Calculated properties

| compound | symmetry | functional | formation energy per atom [eV atom⁻¹] |
|---|---|---|---|
| tetragonal ordered InP₀.₅Sb₀.₅ | I4̄2d, No. 122 | PET-MAD-S 1.6 (machine-learned potential) | -0.28 |